AM05 run on Ba1 Pt1 Si3 (I4mm), Pd_Pt, 1 of 5 replaced (remark: doubtful: it includes the strain energy of another functional's geometry) finished: substitution energy = 0.59 eV
optB88-vdW run on B1 Br2 K1 O3 Zn2 (R32), As_O, 1 of 12 replaced (remark: doubtful: it includes the strain energy of another functional's geometry) finished: substitution energy = 5.92 eV